Calculated properties

compound & system & method & remark & result \\
\hline
thermal ALD of NiSi on Ni/Si-terminated NiSi(010) (axes b < a < c) from Ni(EtCp)2, then SiCl4, then H2 & doses: 10 Pa for 2 s then 100 Pa for 10 s then 100 Pa for 10 s, with 5 s purges & a mean-field microkinetic model on optB88-vdW//rev-vdW-DF2 (worse than guessing on published processes) & this model missed its lab check; growth from the precursor alone may be false; the model has no sink for the precursor's carbon, so any that stays limits growth; no growth of NiSi, with solid C favoured; that may be false, as this functional puts deposition too far uphill; a gap in growth may be false, as a full layer can jam in the model & net areal density of Ni atoms added per cycle at 300 °C 0.085 atoms/nm²; net areal density of Si atoms added per cycle at 300 °C 0.085 atoms/nm² \\
thermal ALD of NiSi2 on Si-terminated NiSi2(111) from Ni(EtCp)2, then Si2Cl6, then H2 & doses: 10 Pa for 2 s then 100 Pa for 10 s then 100 Pa for 10 s, with 5 s purges & a mean-field microkinetic model on RPBE//rev-vdW-DF2 (worse than guessing on published processes) & this model missed its lab check; growth from the precursor alone may be false; the model has no sink for the precursor's carbon, so any that stays limits growth; saturation is unsure, as dense layers rebuild the surface; no growth of NiSi2; that may be false, as this functional puts deposition too far uphill & net areal density of Ni atoms added per cycle at 100 °C 0.00 atoms/nm²; net areal density of Si atoms added per cycle at 100 °C 0.00 atoms/nm²; net areal density of Ni atoms added per cycle at 200 °C 0.00 atoms/nm²; net areal density of Si atoms added per cycle at 200 °C 0.00 atoms/nm²; net areal density of Ni atoms added per cycle at 300 °C 0.00 atoms/nm²; net areal density of Si atoms added per cycle at 300 °C 0.00 atoms/nm² \\